Computed values

Calculations on scheelite-type lutetium orthovanadate [I41/a, No. 88] with hybrid DFT (HSE06) yield a formation energy of -3.1 eV per atom.
Calculations on Ni_Pt (q = 0) in rhombohedral intermetallic Ca3Pt2Ni7 [R-3m, No. 166] (36 atoms/cell) with DFT (LDA) yield a density of states within about 0.4 eV of the Fermi level of 1.115 states/eV per atom, a spin polarisation near the Fermi level of -4.09 % and a largest spin moment on one atom of 0.122 μB.
With r²SCAN+rVV10, we obtain for tetragonal francium cadmium phosphide FrCdP [P4/nmm, No. 129] a computed band gap of 0.6 eV.
Calculations on the (010) monoclinic As4Ca5P4 surface [C2/m, No. 12] (t_film = 18.1 Å) with hybrid DFT (HSE06) yield a computed band gap of 1.8 eV.
With GAM, we obtain for the (010) surface of MgZnSe2 [Pna21] (8.2 Å film) an electron affinity of 3.5 eV.
With SG4, we obtain for V_Ca (q = 0) in cubic calcium iridium germanide Ca3Ir4Ge4 [I-43m, No. 217] (33-atom simulation cell, with respect to the elemental phases) (remark: doubtful: it includes the strain energy of another functional's geometry) a formation energy of 2.9 eV.
Calculations on the (10-10) β-dichromium nitride surface (t_film = 16.3 Å) with HSE12s (remark: doubtful: it includes the strain energy of another functional's geometry) yield a surface energy of 2.5 J/m².
Calculations on H_i (q = 0) in hexagonal intermetallic Ca5Mg [P-6m2, No. 187] (24-atom supercell, Mg-rich conditions) with DFT (PBEsol) yield a formation energy of -0.9 eV.
Calculations on V_Zn (q = 0) (next to 1 Se and 3 Te) in monoclinic SSe2Te2Zn5 [Cm, No. 8] (30-atom simulation cell, with respect to the elemental phases) with DFT (LDA) (remark: doubtful: it includes the strain energy of another functional's geometry) yield a formation energy of 2.6 eV.
Calculations on rhombohedral indium aluminum antimonide InAl6Sb7 [R3m, No. 160] with MS-B86bl (remark: doubtful: it includes the strain energy of another functional's geometry) yield a formation energy of -0.2 eV per atom.
With hybrid DFT (HSE06), we obtain for v_V (q = 0) (site 1 of 3) in orthorhombic intermetallic V5Cr [Cmmm, No. 65] (24 atoms/cell) a density of states within about 0.4 eV of the Fermi level of 1.008 states/eV per atom.
With hybrid DFT (HSE06), we obtain for orthorhombic strontium platinum nickel germanide Sr2PtNi3Ge4 [C222, No. 21] a density of states within about 0.4 eV of the Fermi level of 0.399 states/eV per atom.